the reaction CH2OH* → CHOH* + H* on Si-terminated IrSi(011) (axes b < a < c) / harmonic transition-state theory on optB88-vdW//rev-vdW-DF2 (remark: the same calculation in rev-vdW-DF2 missed its lab check on barriers) / log10(k_1/s⁻¹), forward step, T = 200 °C 8.3 / log10(k_1/s⁻¹), forward step, T = 300 °C 9.2 / log10(k_1/s⁻¹), forward step, T = 400 °C 9.8 / log10 k_b (s⁻¹ per site, unit coverages) at 300 °C 10.0